Computed values

wurtzite GaN, Ge_Ga-V_Ga pair, defect charge +1, electron spin 3/2, point symmetry ~C1
functional: HSE06
remark: the ground state is unsure
net unpaired spin on all gallium atoms combined: -0.03 electrons
net unpaired spin on all germanium atoms combined: 0.00 electrons
net unpaired spin on all nitrogen atoms combined: 3.04 electrons

InGaZnO₄ (P2/m, #10), Mn_Ga defect, Ga/Zn order: rows, defect charge: +1, electron spin S: 3/2, approx. point group: Cs
functional: r2SCAN on HSE06 geometries
net unpaired spin on all gallium atoms combined: 0.02 electrons
net unpaired spin on all indium atoms combined: 0.01 electrons
net unpaired spin on all manganese atoms combined: 2.78 electrons
net unpaired spin on all oxygen atoms combined: 0.18 electrons
net unpaired spin on all zinc atoms combined: 0.01 electrons

alpha-quartz SiO₂, Ga_Si-N_O pair, defect charge +1, electron spin 1/2, point symmetry ~C1
functional: HSE06
net unpaired spin on all gallium atoms combined: -0.01 electrons
net unpaired spin on all nitrogen atoms combined: 0.67 electrons
net unpaired spin on all oxygen atoms combined: 0.32 electrons
net unpaired spin on all silicon atoms combined: 0.01 electrons

monoclinic Ga₂O₃, Ni_Ga defect, q = 0, S = 1/2, 6-fold coordinated Ga site with a mean O–Ga distance of 2.00 Å, approximate C1 symmetry
functional: HSE06
net unpaired spin on all gallium atoms combined: 0.01 electrons
net unpaired spin on all nickel atoms combined: 0.90 electrons
net unpaired spin on all oxygen atoms combined: 0.09 electrons

ordered Hf₀.₅Zr₀.₅O₂ (Pc, #7), Ga_Hf defect, polar o-phase, (001) planes stacked Hf/Zr/Hf/Zr, q = 0, spin state S = 1/2, local symmetry ~C1
functional: PBEsol on HSE06 geometries
remark: a lower, rearranged state exists
net unpaired spin on all gallium atoms combined: -0.01 electrons
net unpaired spin on all hafnium atoms combined: -0.01 electrons
net unpaired spin on all oxygen atoms combined: 1.03 electrons
net unpaired spin on all zirconium atoms combined: -0.01 electrons

wurtzite ZnO (P63mc), Ga on Zn's site next to a vacancy of Zn, charge 0, spin 1/2, about C1 symmetry
functional: r2SCAN on HSE06 geometries
net unpaired spin on all gallium atoms combined: 0.00 electrons
net unpaired spin on all oxygen atoms combined: 0.92 electrons
net unpaired spin on all zinc atoms combined: 0.09 electrons

diamond cubic Si (Fd-3m), Ga on Si's site next to Ga on Si's site, charge -1, spin 1/2, about D3d symmetry
functional: HSE06
net unpaired spin on all gallium atoms combined: 0.51 electrons
net unpaired spin on all silicon atoms combined: 0.49 electrons

cubic GaP, V_Ga defect, defect charge -1, total spin 1, approximate point group C3v
functional: HSE06
net unpaired spin on all gallium atoms combined: 0.17 electrons
net unpaired spin on all phosphorus atoms combined: 1.83 electrons